Computed values

Calculations on the gas-phase reaction [IrCl(CO)2]2 → 2 IrCl(CO)2 with CCSD(T)//PBE0-D3(BJ) (remark: not checked against measurements) yield a dissociation enthalpy at 298 K of 242.8 kJ/mol.
With r2SCAN-D4//PBE0-D3(BJ), we obtain for the gas-phase reaction [IrCl(cod)]2 → 2 IrCl(cod) (cod: 1,5-cyclooctadiene) (remark: not checked against measurements) a dissociation enthalpy at 298 K of 253.3 kJ/mol.